Relaxed structures from a DFT study of the reaction (O)2SiHCl* + H2O → (O)2SiH(OH)* + HCl (co-reactant's ligand exchange; following O-H* + SiHCl3 → O-SiHCl2* + HCl and then O-H* + O-SiHCl2* → (O)2SiHCl* + HCl; the grafted Si is bonded to two O of the surface) on amorphous SiO2 with 4.1 OH per nm²

They can include metastable forms, forms that only their symmetry keeps from distorting, and reference structures, such as a clean host or a free molecule. Many lattices were held, and may come from another functional. Learned potentials proposed many of the starting structures, and made any amorphous part.

A slab (2 Cl, 12 H, 60 O and 30 Si atoms), relaxed in r2SCAN+rVV10 with the first 34 atoms held:
104
Lattice="12.0481 0 0 -0.1842 12.0409 0 0 0 25" pbc="T T F"
H 6.495 8.504 6
H 1.397 2.37 6.221
H 5.891 4.253 6.189
H 11.44 11.547 6.235
O 0.269 11.591 6.618
O 0.771 2.226 6.933
O 8.161 3.645 7.092
H 10.633 4.226 7.212
Si 6.606 3.958 7.436
Si 6.571 8.685 7.449
Si 0.771 0.764 7.654
O 7.192 10.182 7.744
H 2.94 4.14 7.884
Si 9.444 3.98 8.027
O 5.941 2.668 8.148
O 7.549 7.546 8.092
O 5.076 8.57 8.086
O 2.237 0.405 8.21
O 6.488 5.182 8.481
O 9.145 0.083 8.704
O 11.695 0.874 8.784
O 9.067 5.368 8.81
O 3.884 10.753 8.875
O 9.703 2.679 8.951
Si 7.654 6.183 8.968
Si 7.948 10.878 9.001
Si 3.326 0.06 9.347
Si 10.2 1.178 9.301
Si 4.285 9.267 9.312
O 8.806 9.659 9.647
O 2.968 8.441 9.835
O 6.863 11.426 10.101
O 5.329 9.28 10.562
O 2.308 11.819 10.685
Si 3.008 4.29 9.332
O 2.985 5.886 9.473
O 4.472 1.165 9.661
Si 5.366 2.517 9.671
O 4.383 3.751 9.989
O 1.803 3.574 10.152
O 7.32 6.418 10.537
Si 2.845 7.023 10.579
O 6.531 2.626 10.813
O 10.352 1.088 10.903
Si 9.204 9.47 11.211
O 1.405 6.81 11.302
O 10.699 9.978 11.476
O 11.731 3.267 11.569
O 4.135 7.027 11.577
Si 1.3 3.305 11.672
O 9.005 7.957 11.713
Si 7.113 11.486 11.704
O 9.05 3.174 11.781
Si 10.455 2.346 11.928
Si 4.959 8.402 11.91
O 7.963 0.859 12.042
Si 7.613 2.433 12.013
Si 7.654 7.087 11.963
Si 2.018 0.282 12.145
O 8.191 10.361 12.1
O 1.958 1.916 12.229
O 0.342 11.78 12.371
O 6.407 8.002 12.489
O 1.7 4.577 12.632
O 5.869 11.31 12.723
Si 1.185 6.121 12.76
O 3.96 9.255 12.845
Si 11.438 10.56 12.789
O 7.937 6.056 13.172
O 0.252 9.301 13.332
O 2.779 11.631 13.27
O 10.723 1.802 13.418
O 11.718 6.136 13.371
O 7.142 2.764 13.526
O 1.97 7.161 13.747
O 10.357 11.188 13.842
Si 3.381 10.283 13.956
Si 1.188 8.467 14.365
Si 5.965 11.275 14.376
Si 10.311 0.646 14.476
H 8.042 10.437 14.524
Si 8.226 6.487 14.724
O 8.761 0.937 14.822
Si 11.204 6.646 14.84
O 9.703 7.19 14.757
O 6.237 0.728 14.942
Si 7.398 1.848 14.874
O 2.291 9.511 14.885
O 7.151 10.264 14.856
O 4.589 10.667 14.937
H 7.048 8.391 15.123
O 7.113 7.447 15.351
O 0.149 7.799 15.428
O 8.306 5.136 15.634
O 11.255 0.66 15.78
Cl 1.411 3.417 15.832
O 11.205 5.388 15.882
H 9.171 4.976 16.032
H 7.506 3.705 16.057
O 7.33 2.753 16.186
H 11.164 1.376 16.419
Si 0.071 4.505 16.884
Cl 10.8 3.253 17.826
H 0.752 5.327 17.886

A slab (2 Cl, 12 H, 60 O and 30 Si atoms), relaxed in r2SCAN+rVV10 with the first 34 atoms held:
104
Lattice="12.0481 0 0 -0.1842 12.0409 0 0 0 25" pbc="T T F"
H 6.495 8.504 6
H 1.397 2.37 6.221
H 5.891 4.253 6.189
H 11.44 11.547 6.235
O 0.269 11.591 6.618
O 0.771 2.226 6.933
O 8.161 3.645 7.092
H 10.633 4.226 7.212
Si 6.606 3.958 7.436
Si 6.571 8.685 7.449
Si 0.771 0.764 7.654
O 7.192 10.182 7.744
H 2.94 4.14 7.884
Si 9.444 3.98 8.027
O 5.941 2.668 8.148
O 7.549 7.546 8.092
O 5.076 8.57 8.086
O 2.237 0.405 8.21
O 6.488 5.182 8.481
O 9.145 0.083 8.704
O 11.695 0.874 8.784
O 9.067 5.368 8.81
O 3.884 10.753 8.875
O 9.703 2.679 8.951
Si 7.654 6.183 8.968
Si 7.948 10.878 9.001
Si 3.326 0.06 9.347
Si 10.2 1.178 9.301
Si 4.285 9.267 9.312
O 8.806 9.659 9.647
O 2.968 8.441 9.835
O 6.863 11.426 10.101
O 5.329 9.28 10.562
O 2.308 11.819 10.685
Si 3.02 4.288 9.324
O 3.016 5.885 9.451
O 4.471 1.164 9.66
Si 5.364 2.515 9.665
O 4.389 3.751 9.99
O 1.814 3.559 10.129
O 7.329 6.413 10.54
Si 2.854 7.016 10.56
O 6.535 2.628 10.793
O 10.359 1.099 10.902
O 1.401 6.782 11.247
Si 9.177 9.494 11.222
O 11.754 3.273 11.548
O 10.651 10.042 11.511
O 4.128 7.028 11.576
O 9.057 3.205 11.711
Si 1.323 3.29 11.652
O 9.021 7.969 11.689
Si 7.09 11.507 11.713
Si 10.458 2.381 11.896
Si 4.972 8.389 11.916
O 7.976 0.875 12.027
Si 7.634 2.451 11.969
Si 7.692 7.082 11.96
Si 1.992 0.267 12.138
O 8.127 10.347 12.109
O 1.965 1.901 12.221
O 0.305 11.802 12.363
O 6.41 7.947 12.506
O 1.757 4.557 12.601
Si 1.179 6.084 12.696
O 5.836 11.406 12.74
Si 11.401 10.597 12.827
O 4.011 9.242 12.891
O 8.06 6.055 13.153
O 11.711 6.034 13.283
O 2.714 11.571 13.26
O 10.671 1.876 13.406
O 0.182 9.322 13.375
O 7.184 2.821 13.481
O 1.916 7.146 13.699
O 10.366 11.258 13.905
Si 3.334 10.245 13.971
Si 1.091 8.41 14.36
Si 5.876 11.409 14.397
Si 10.297 0.727 14.478
Cl 4.647 4.906 14.524
Si 8.394 6.524 14.682
O 8.722 0.938 14.811
Si 7.412 1.925 14.835
H 7.643 8.726 14.82
O 6.181 0.878 14.949
Si 11.436 6.202 14.903
O 8.397 8.113 14.865
O 2.245 9.431 14.874
O 7.071 10.448 14.941
O 4.504 10.771 14.944
H 7.959 10.825 14.908
O 9.859 6.031 15.14
O 0.042 7.65 15.361
O 7.319 5.738 15.644
O 11.228 0.858 15.79
O 0.073 4.999 15.752
H 7.644 3.842 15.959
H 0.998 5.092 15.993
Si 5.73 5.808 15.988
O 7.472 2.902 16.11
Cl 5.14 7.751 16.112
H 11.313 1.725 16.197
H 5.495 5.131 17.263

A slab (2 Cl, 12 H, 60 O and 30 Si atoms), relaxed in r2SCAN+rVV10 with the first 34 atoms held:
104
Lattice="12.0481 0 0 -0.1842 12.0409 0 0 0 25" pbc="T T F"
H 6.495 8.504 6
H 1.397 2.37 6.221
H 5.891 4.253 6.189
H 11.44 11.547 6.235
O 0.269 11.591 6.618
O 0.771 2.226 6.933
O 8.161 3.645 7.092
H 10.633 4.226 7.212
Si 6.606 3.958 7.436
Si 6.571 8.685 7.449
Si 0.771 0.764 7.654
O 7.192 10.182 7.744
H 2.94 4.14 7.884
Si 9.444 3.98 8.027
O 5.941 2.668 8.148
O 7.549 7.546 8.092
O 5.076 8.57 8.086
O 2.237 0.405 8.21
O 6.488 5.182 8.481
O 9.145 0.083 8.704
O 11.695 0.874 8.784
O 9.067 5.368 8.81
O 3.884 10.753 8.875
O 9.703 2.679 8.951
Si 7.654 6.183 8.968
Si 7.948 10.878 9.001
Si 3.326 0.06 9.347
Si 10.2 1.178 9.301
Si 4.285 9.267 9.312
O 8.806 9.659 9.647
O 2.968 8.441 9.835
O 6.863 11.426 10.101
O 5.329 9.28 10.562
O 2.308 11.819 10.685
Si 3.004 4.287 9.333
O 2.988 5.884 9.46
O 4.477 1.164 9.664
Si 5.369 2.519 9.681
O 4.381 3.75 9.989
O 1.802 3.573 10.162
O 7.304 6.454 10.519
Si 2.855 7.017 10.573
O 10.317 1.068 10.905
O 6.508 2.638 10.865
Si 9.227 9.482 11.203
O 1.418 6.792 11.295
O 10.726 9.983 11.448
O 11.727 3.22 11.576
O 4.153 7.014 11.56
Si 1.296 3.285 11.68
O 9.016 7.974 11.707
Si 7.102 11.458 11.708
O 9.038 3.15 11.809
Si 10.444 2.314 11.943
Si 7.654 7.122 11.938
Si 4.955 8.4 11.908
O 7.895 0.846 12.095
Si 7.599 2.424 12.059
O 8.228 10.383 12.097
Si 2.027 0.27 12.151
O 1.972 1.904 12.236
O 0.346 11.779 12.367
O 6.41 8.025 12.49
O 1.673 4.555 12.649
Si 1.162 6.106 12.747
O 5.863 11.205 12.715
O 3.92 9.221 12.833
Si 11.468 10.535 12.772
O 7.946 6.05 13.091
O 11.679 6.145 13.308
O 0.283 9.272 13.286
O 2.776 11.602 13.277
O 10.698 1.759 13.429
O 7.218 2.75 13.627
O 1.947 7.118 13.759
O 10.4 11.137 13.85
Si 3.351 10.237 13.961
Si 1.155 8.425 14.366
Si 5.956 11.175 14.368
Si 10.336 0.585 14.489
H 7.802 4.249 14.595
H 8.039 10.383 14.573
Si 8.19 6.337 14.687
O 8.775 0.812 14.841
Si 11.214 6.531 14.839
O 6.231 0.646 14.894
Si 7.424 1.72 14.931
O 9.677 6.967 14.866
O 2.26 9.472 14.892
O 7.143 10.182 14.873
O 4.576 10.592 14.935
H 7.109 8.26 15.233
O 8.107 4.841 15.308
O 7.11 7.299 15.372
O 0.079 7.773 15.391
O 11.287 0.648 15.785
O 11.434 5.233 15.77
H 0.961 3.247 15.894
O 7.339 2.524 16.307
H 7.622 3.451 16.348
H 11.104 1.294 16.478
Si 0.213 4.218 16.7
Cl 10.897 3.196 17.838
Cl 1.471 5.231 17.916

A slab (1 Cl, 11 H, 60 O and 30 Si atoms), relaxed in r2SCAN+rVV10 with the first 34 atoms held:
102
Lattice="12.0481 0 0 -0.1842 12.0409 0 0 0 25" pbc="T T F"
H 6.495 8.504 6
H 1.397 2.37 6.221
H 5.891 4.253 6.189
H 11.44 11.547 6.236
O 0.269 11.59 6.618
O 0.771 2.226 6.933
O 8.161 3.645 7.092
H 10.634 4.226 7.212
Si 6.606 3.958 7.436
Si 6.571 8.685 7.449
Si 0.771 0.764 7.654
O 7.192 10.182 7.744
H 2.94 4.14 7.884
Si 9.444 3.98 8.027
O 5.941 2.668 8.148
O 7.549 7.546 8.092
O 5.076 8.57 8.086
O 2.237 0.405 8.21
O 6.488 5.182 8.481
O 9.145 0.083 8.704
O 11.695 0.874 8.784
O 9.067 5.368 8.81
O 3.884 10.753 8.875
O 9.703 2.679 8.951
Si 7.654 6.183 8.968
Si 7.948 10.878 9
Si 3.326 0.06 9.346
Si 10.2 1.178 9.301
Si 4.285 9.267 9.312
O 8.806 9.659 9.647
O 2.968 8.441 9.835
O 6.863 11.426 10.101
O 5.329 9.28 10.562
O 2.308 11.819 10.685
Si 3.012 4.296 9.332
O 3.005 5.893 9.464
O 4.473 1.164 9.66
Si 5.365 2.516 9.671
O 4.383 3.749 9.99
O 1.804 3.597 10.162
O 7.313 6.417 10.534
Si 2.851 7.022 10.578
O 6.528 2.621 10.815
O 10.344 1.087 10.903
Si 9.207 9.47 11.21
O 1.411 6.795 11.294
O 10.698 9.983 11.481
O 11.728 3.268 11.559
O 4.138 7.028 11.579
Si 1.297 3.315 11.679
O 9.002 7.955 11.702
Si 7.112 11.482 11.705
O 9.044 3.174 11.776
Si 10.452 2.35 11.921
Si 4.959 8.405 11.913
Si 7.61 2.433 12.013
Si 7.652 7.088 11.956
Si 2.016 0.287 12.143
O 7.954 0.857 12.058
O 8.193 10.361 12.102
O 1.957 1.921 12.222
O 0.336 11.793 12.369
O 6.409 8.001 12.493
O 1.68 4.579 12.656
O 5.869 11.292 12.72
Si 1.178 6.131 12.763
O 3.962 9.258 12.849
Si 11.438 10.57 12.794
O 7.941 6.049 13.159
O 0.259 9.32 13.335
O 2.776 11.632 13.267
O 10.712 1.813 13.413
O 11.708 6.173 13.356
O 7.146 2.77 13.531
O 1.969 7.177 13.738
O 10.354 11.203 13.846
Si 3.377 10.285 13.959
Si 1.186 8.474 14.371
Si 5.969 11.253 14.372
Si 10.32 0.66 14.479
H 8.028 10.36 14.474
Si 8.272 6.491 14.697
O 9.693 7.298 14.672
Si 11.179 6.685 14.826
O 6.255 0.71 14.928
O 8.779 0.968 14.864
Si 7.398 1.843 14.868
O 2.291 9.516 14.892
O 7.148 10.235 14.854
O 4.587 10.669 14.939
H 7.026 8.301 15.216
O 7.121 7.351 15.4
O 0.142 7.811 15.425
O 8.507 5.127 15.565
O 11.295 0.684 15.764
O 11.112 5.42 15.839
H 7.217 3.712 16.037
H 10.044 3.157 16.071
O 7.293 2.761 16.183
H 11.248 1.428 16.368
Si 9.826 4.572 16.36
Cl 9.582 4.807 18.351

A slab (1 Cl, 11 H, 60 O and 30 Si atoms), relaxed in r2SCAN+rVV10 with the first 34 atoms held:
102
Lattice="12.0481 0 0 -0.1842 12.0409 0 0 0 25" pbc="T T F"
H 6.495 8.504 6
H 1.397 2.37 6.221
H 5.891 4.253 6.189
H 11.44 11.547 6.236
O 0.269 11.59 6.618
O 0.771 2.226 6.933
O 8.161 3.645 7.092
H 10.634 4.226 7.212
Si 6.606 3.958 7.436
Si 6.571 8.685 7.449
Si 0.771 0.764 7.654
O 7.192 10.182 7.744
H 2.94 4.14 7.884
Si 9.444 3.98 8.027
O 5.941 2.668 8.148
O 7.549 7.546 8.092
O 5.076 8.57 8.086
O 2.237 0.405 8.21
O 6.488 5.182 8.481
O 9.145 0.083 8.704
O 11.695 0.874 8.784
O 9.067 5.368 8.81
O 3.884 10.753 8.875
O 9.703 2.679 8.951
Si 7.654 6.183 8.968
Si 7.948 10.878 9
Si 3.326 0.06 9.346
Si 10.2 1.178 9.301
Si 4.285 9.267 9.312
O 8.806 9.659 9.647
O 2.968 8.441 9.835
O 6.863 11.426 10.101
O 5.329 9.28 10.562
O 2.308 11.819 10.685
Si 3.013 4.297 9.332
O 3.005 5.893 9.463
O 4.473 1.164 9.66
Si 5.366 2.517 9.671
O 4.385 3.75 9.99
O 1.806 3.596 10.16
O 7.313 6.418 10.534
Si 2.851 7.022 10.577
O 6.528 2.62 10.815
O 10.346 1.089 10.903
Si 9.204 9.468 11.211
O 1.411 6.798 11.293
O 10.693 9.989 11.482
O 11.728 3.273 11.554
O 4.139 7.027 11.578
Si 1.298 3.317 11.677
O 9.001 7.954 11.705
Si 7.11 11.482 11.704
O 9.045 3.175 11.777
Si 10.455 2.355 11.918
Si 4.96 8.403 11.913
Si 7.612 2.43 12.013
Si 7.653 7.083 11.959
Si 2.014 0.289 12.142
O 7.96 0.855 12.052
O 8.188 10.357 12.104
O 1.957 1.923 12.22
O 0.332 11.798 12.368
O 6.408 7.998 12.496
O 1.681 4.581 12.653
O 5.867 11.297 12.72
Si 1.177 6.133 12.761
O 3.961 9.257 12.847
Si 11.436 10.574 12.792
O 7.941 6.04 13.157
O 0.261 9.325 13.329
O 2.772 11.632 13.267
O 10.723 1.819 13.409
O 11.707 6.181 13.351
O 7.146 2.76 13.531
O 1.969 7.178 13.737
O 10.355 11.202 13.856
Si 3.375 10.285 13.956
Si 1.183 8.474 14.364
H 8.006 10.322 14.414
Si 5.968 11.247 14.372
Si 10.322 0.675 14.472
Si 8.277 6.462 14.7
O 9.688 7.288 14.677
O 8.774 0.948 14.849
Si 11.179 6.682 14.825
O 7.146 10.224 14.844
O 6.254 0.701 14.937
Si 7.397 1.834 14.87
O 2.286 9.519 14.889
O 4.584 10.666 14.938
H 7.011 8.253 15.223
O 7.118 7.307 15.412
O 0.134 7.823 15.419
O 8.531 5.095 15.554
O 11.31 0.875 15.735
O 11.129 5.419 15.834
H 7.298 3.707 16.035
O 7.28 2.752 16.181
H 10.07 3.145 16.163
Si 9.853 4.569 16.382
H 11.286 0.248 16.461
Cl 9.579 4.929 18.356

A slab (1 Cl, 11 H, 60 O and 30 Si atoms), relaxed in r2SCAN+rVV10 with the first 34 atoms held:
102
Lattice="12.0481 0 0 -0.1842 12.0409 0 0 0 25" pbc="T T F"
H 6.495 8.504 6
H 1.397 2.37 6.221
H 5.891 4.253 6.189
H 11.44 11.547 6.236
O 0.269 11.59 6.618
O 0.771 2.226 6.933
O 8.161 3.645 7.092
H 10.634 4.226 7.212
Si 6.606 3.958 7.436
Si 6.571 8.685 7.449
Si 0.771 0.764 7.654
O 7.192 10.182 7.744
H 2.94 4.14 7.884
Si 9.444 3.98 8.027
O 5.941 2.668 8.148
O 7.549 7.546 8.092
O 5.076 8.57 8.086
O 2.237 0.405 8.21
O 6.488 5.182 8.481
O 9.145 0.083 8.704
O 11.695 0.874 8.784
O 9.067 5.368 8.81
O 3.884 10.753 8.875
O 9.703 2.679 8.951
Si 7.654 6.183 8.968
Si 7.948 10.878 9
Si 3.326 0.06 9.346
Si 10.2 1.178 9.301
Si 4.285 9.267 9.312
O 8.806 9.659 9.647
O 2.968 8.441 9.835
O 6.863 11.426 10.101
O 5.329 9.28 10.562
O 2.308 11.819 10.685
Si 3.016 4.299 9.33
O 3.009 5.896 9.462
O 4.471 1.165 9.658
Si 5.363 2.516 9.666
O 4.386 3.75 9.989
O 1.808 3.602 10.159
O 7.326 6.406 10.543
Si 2.847 7.023 10.577
O 6.538 2.616 10.791
O 10.351 1.095 10.903
Si 9.199 9.472 11.215
O 1.404 6.793 11.289
O 11.733 3.284 11.548
O 10.682 10.002 11.497
O 4.131 7.03 11.583
Si 1.301 3.323 11.675
O 9.001 7.956 11.714
Si 7.111 11.491 11.703
O 9.046 3.186 11.753
Si 10.456 2.369 11.911
Si 4.959 8.403 11.913
Si 7.617 2.438 11.99
Si 7.656 7.079 11.968
Si 2.014 0.294 12.142
O 7.966 0.862 12.051
O 8.176 10.355 12.103
O 1.959 1.928 12.217
O 0.332 11.808 12.375
O 6.406 7.99 12.492
O 1.69 4.585 12.654
O 5.863 11.315 12.715
Si 1.182 6.135 12.763
O 3.97 9.265 12.849
Si 11.417 10.602 12.808
O 7.944 6.055 13.194
O 2.78 11.641 13.263
O 10.716 1.846 13.406
O 11.718 6.154 13.38
O 0.234 9.349 13.357
O 7.126 2.795 13.488
O 1.963 7.204 13.721
O 10.329 11.249 13.85
Si 3.386 10.297 13.954
Si 1.183 8.498 14.365
Si 5.97 11.281 14.366
Si 10.299 0.713 14.484
H 8.037 10.407 14.456
Si 8.265 6.531 14.722
O 9.706 7.307 14.688
Si 7.358 1.899 14.849
Si 11.195 6.694 14.835
O 7.162 10.277 14.845
O 6.243 0.739 14.915
O 8.764 1.059 14.866
O 2.296 9.531 14.885
O 4.595 10.681 14.936
H 7.042 8.382 15.178
O 7.132 7.437 15.394
O 0.155 7.826 15.428
O 8.498 5.221 15.697
O 11.274 0.738 15.767
O 11.108 5.465 15.899
H 7.385 3.771 16.011
O 7.134 2.844 16.121
H 11.223 1.503 16.349
Si 9.765 5.121 16.749
Cl 9.942 3.249 17.505
H 9.565 6.044 17.869

A slab (1 Cl, 13 H, 61 O and 30 Si atoms), relaxed in r2SCAN+rVV10 with the first 34 atoms held:
105
Lattice="12.0481 0 0 -0.1842 12.0409 0 0 0 25" pbc="T T F"
H 6.495 8.504 6
H 1.397 2.37 6.221
H 5.891 4.253 6.189
H 11.44 11.547 6.236
O 0.269 11.59 6.618
O 0.771 2.226 6.933
O 8.161 3.645 7.092
H 10.634 4.226 7.212
Si 6.606 3.958 7.436
Si 6.571 8.685 7.449
Si 0.771 0.764 7.654
O 7.192 10.182 7.744
H 2.94 4.14 7.884
Si 9.444 3.98 8.027
O 5.941 2.668 8.148
O 7.549 7.546 8.092
O 5.076 8.57 8.086
O 2.237 0.405 8.21
O 6.488 5.182 8.481
O 9.145 0.083 8.704
O 11.695 0.874 8.784
O 9.067 5.368 8.81
O 3.884 10.753 8.875
O 9.703 2.679 8.951
Si 7.654 6.183 8.968
Si 7.948 10.878 9
Si 3.326 0.06 9.346
Si 10.2 1.178 9.301
Si 4.285 9.267 9.312
O 8.806 9.659 9.647
O 2.968 8.441 9.835
O 6.863 11.426 10.101
O 5.329 9.28 10.562
O 2.308 11.819 10.685
Si 3.018 4.299 9.329
O 3.025 5.895 9.453
O 4.472 1.162 9.659
Si 5.362 2.514 9.664
O 4.386 3.747 9.991
O 1.809 3.606 10.159
O 7.324 6.405 10.543
Si 2.854 7.019 10.57
O 6.539 2.614 10.787
O 10.347 1.093 10.904
Si 9.195 9.469 11.216
O 1.407 6.786 11.267
O 11.733 3.276 11.546
O 10.677 10.001 11.504
O 4.133 7.029 11.581
Si 1.301 3.32 11.674
O 8.998 7.953 11.713
Si 7.107 11.488 11.704
O 9.047 3.183 11.757
Si 10.457 2.364 11.913
Si 4.959 8.402 11.913
Si 7.617 2.436 11.983
Si 7.654 7.075 11.971
Si 2.01 0.29 12.141
O 7.964 0.859 12.054
O 8.171 10.353 12.105
O 1.96 1.925 12.216
O 0.326 11.807 12.37
O 6.406 7.992 12.493
O 1.681 4.585 12.651
Si 1.172 6.137 12.741
O 5.859 11.32 12.718
Si 11.416 10.599 12.812
O 3.97 9.263 12.851
O 7.934 6.051 13.197
O 11.699 6.181 13.323
O 2.766 11.63 13.267
O 10.712 1.846 13.411
O 0.229 9.349 13.368
O 7.118 2.793 13.482
O 1.957 7.197 13.705
O 10.336 11.252 13.86
Si 3.373 10.285 13.958
Si 1.172 8.478 14.367
Si 5.955 11.28 14.369
Si 10.295 0.713 14.488
H 8.024 10.406 14.469
Si 8.258 6.523 14.732
O 9.696 7.299 14.685
Si 7.353 1.888 14.831
Si 11.179 6.666 14.802
O 6.229 0.741 14.924
O 8.755 1.049 14.862
O 2.289 9.511 14.889
O 7.148 10.282 14.857
O 4.58 10.684 14.939
H 7.032 8.37 15.187
O 7.116 7.425 15.394
O 0.146 7.785 15.416
O 8.478 5.2 15.685
O 11.242 0.75 15.793
O 11.099 5.372 15.777
H 7.411 3.785 15.958
O 7.168 2.853 16.104
H 11.111 1.438 16.449
Si 9.794 4.924 16.653
H 9.899 3.503 16.963
H 7.445 2.962 18.03
Cl 9.719 6.111 18.292
O 7.98 3.4 18.707
H 7.352 3.818 19.303

A slab (1 Cl, 13 H, 61 O and 30 Si atoms), relaxed in r2SCAN+rVV10 with the first 34 atoms held:
105
Lattice="12.0481 0 0 -0.1842 12.0409 0 0 0 25" pbc="T T F"
H 6.495 8.504 6
H 1.397 2.37 6.221
H 5.891 4.253 6.189
H 11.44 11.547 6.236
O 0.269 11.59 6.618
O 0.771 2.226 6.933
O 8.161 3.645 7.092
H 10.634 4.226 7.212
Si 6.606 3.958 7.436
Si 6.571 8.685 7.449
Si 0.771 0.764 7.654
O 7.192 10.182 7.744
H 2.94 4.14 7.884
Si 9.444 3.98 8.027
O 5.941 2.668 8.148
O 7.549 7.546 8.092
O 5.076 8.57 8.086
O 2.237 0.405 8.21
O 6.488 5.182 8.481
O 9.145 0.083 8.704
O 11.695 0.874 8.784
O 9.067 5.368 8.81
O 3.884 10.753 8.875
O 9.703 2.679 8.951
Si 7.654 6.183 8.968
Si 7.948 10.878 9
Si 3.326 0.06 9.346
Si 10.2 1.178 9.301
Si 4.285 9.267 9.312
O 8.806 9.659 9.647
O 2.968 8.441 9.835
O 6.863 11.426 10.101
O 5.329 9.28 10.562
O 2.308 11.819 10.685
Si 3.004 4.296 9.333
O 3.002 5.893 9.462
O 4.475 1.163 9.661
Si 5.363 2.519 9.669
O 4.376 3.747 9.989
O 1.795 3.602 10.165
O 7.312 6.421 10.533
Si 2.852 7.021 10.578
O 6.53 2.641 10.809
O 10.338 1.082 10.904
Si 9.208 9.473 11.21
O 1.414 6.798 11.296
O 10.701 9.985 11.471
O 11.728 3.248 11.58
O 4.141 7.026 11.576
Si 1.296 3.313 11.685
O 9 7.959 11.707
Si 7.109 11.48 11.704
O 9.052 3.165 11.806
Si 10.456 2.327 11.945
Si 4.958 8.404 11.912
O 7.937 0.863 12.045
Si 7.606 2.439 12.009
Si 7.651 7.089 11.956
Si 2.02 0.291 12.142
O 8.198 10.367 12.103
O 1.972 1.924 12.222
O 0.338 11.803 12.356
O 6.407 8.002 12.497
O 1.675 4.58 12.659
O 5.87 11.287 12.725
Si 1.175 6.133 12.763
O 3.955 9.256 12.844
Si 11.449 10.571 12.779
O 7.932 6.037 13.151
O 11.7 6.191 13.342
O 0.29 9.322 13.295
O 2.776 11.632 13.267
O 10.723 1.778 13.432
O 7.118 2.768 13.527
O 1.967 7.17 13.746
O 10.381 11.186 13.849
Si 3.37 10.281 13.956
Si 1.185 8.478 14.357
Si 5.957 11.244 14.376
Si 10.3 0.634 14.502
H 8.014 10.358 14.491
Si 8.268 6.459 14.692
O 9.675 7.289 14.668
O 8.721 0.892 14.777
Si 7.379 1.808 14.832
Si 11.172 6.703 14.811
O 6.208 0.709 14.933
O 2.287 9.515 14.892
O 7.134 10.232 14.869
O 4.579 10.653 14.942
H 7 8.242 15.228
O 7.109 7.296 15.414
O 0.119 7.845 15.405
O 8.531 5.086 15.542
O 11.135 5.446 15.832
O 11.133 0.746 15.864
H 10.105 3.166 16.098
H 7.361 3.659 16.053
O 7.351 2.699 16.184
Si 9.869 4.579 16.356
H 10.608 0.951 16.668
H 8.618 1.833 17.53
O 9.41 1.398 17.884
Cl 9.57 4.897 18.335
H 9.105 0.824 18.592

A slab (1 Cl, 13 H, 61 O and 30 Si atoms), relaxed in r2SCAN+rVV10 with the first 34 atoms held:
105
Lattice="12.0481 0 0 -0.1842 12.0409 0 0 0 25" pbc="T T F"
H 6.495 8.504 6
H 1.397 2.37 6.221
H 5.891 4.253 6.189
H 11.44 11.547 6.236
O 0.269 11.59 6.618
O 0.771 2.226 6.933
O 8.161 3.645 7.092
H 10.634 4.226 7.212
Si 6.606 3.958 7.436
Si 6.571 8.685 7.449
Si 0.771 0.764 7.654
O 7.192 10.182 7.744
H 2.94 4.14 7.884
Si 9.444 3.98 8.027
O 5.941 2.668 8.148
O 7.549 7.546 8.092
O 5.076 8.57 8.086
O 2.237 0.405 8.21
O 6.488 5.182 8.481
O 9.145 0.083 8.704
O 11.695 0.874 8.784
O 9.067 5.368 8.81
O 3.884 10.753 8.875
O 9.703 2.679 8.951
Si 7.654 6.183 8.968
Si 7.948 10.878 9
Si 3.326 0.06 9.346
Si 10.2 1.178 9.301
Si 4.285 9.267 9.312
O 8.806 9.659 9.647
O 2.968 8.441 9.835
O 6.863 11.426 10.101
O 5.329 9.28 10.562
O 2.308 11.819 10.685
Si 3.009 4.294 9.334
O 2.999 5.891 9.47
O 4.474 1.163 9.661
Si 5.368 2.516 9.676
O 4.382 3.748 9.99
O 1.801 3.595 10.163
O 7.297 6.432 10.525
Si 2.85 7.023 10.582
O 6.523 2.622 10.831
O 10.342 1.084 10.903
Si 9.211 9.473 11.207
O 1.415 6.799 11.308
O 10.706 9.978 11.473
O 11.724 3.262 11.57
O 4.141 7.03 11.58
Si 1.294 3.312 11.681
O 9.003 7.958 11.697
Si 7.112 11.479 11.706
O 9.041 3.167 11.793
Si 10.449 2.341 11.929
Si 7.649 7.098 11.941
Si 4.959 8.407 11.914
Si 7.604 2.428 12.036
Si 2.017 0.287 12.143
O 7.952 0.853 12.063
O 8.199 10.361 12.101
O 1.958 1.92 12.224
O 0.339 11.789 12.366
O 6.407 8.002 12.502
O 1.681 4.574 12.659
O 5.872 11.279 12.724
Si 1.182 6.126 12.774
Si 11.447 10.56 12.786
O 3.958 9.257 12.851
O 7.947 6.035 13.116
O 0.274 9.309 13.318
O 2.776 11.634 13.269
O 10.719 1.792 13.416
O 11.713 6.166 13.372
O 7.152 2.753 13.56
O 1.974 7.168 13.754
O 10.366 11.181 13.845
Si 3.375 10.287 13.959
Si 1.187 8.471 14.37
Si 5.972 11.243 14.377
Si 10.329 0.636 14.481
H 8.017 10.327 14.509
Si 8.313 6.408 14.653
O 9.691 7.283 14.669
Si 11.185 6.68 14.842
O 6.264 0.699 14.929
O 8.791 0.935 14.872
Si 7.42 1.829 14.903
O 2.29 9.516 14.893
O 7.128 10.2 14.865
O 4.583 10.668 14.942
H 6.968 8.128 15.247
O 8.59 5.03 15.445
O 7.123 7.186 15.427
O 0.137 7.824 15.428
O 11.31 0.652 15.765
O 11.132 5.429 15.873
H 10.181 3.107 16.006
O 7.417 2.705 16.238
H 6.833 3.498 16.311
Si 9.86 4.499 16.305
H 6.08 5.714 16.293
H 11.223 1.362 16.405
O 5.754 4.823 16.5
H 5.342 4.891 17.366
Cl 9.523 4.699 18.293
